Computed values

Formula  Symmetry  Functional  Result
La3Pd2Pt2Ge4  Immm, No. 71  DFT (r2SCAN)  states at Fermi level with spin-orbit coupling 0.61 per eV per atom
La2Pt4B  P21/m  DFT (r2SCAN)  states at Fermi level with spin-orbit coupling 0.36 per eV per atom; cohesive energy with spin-orbit coupling 5.95 eV/atom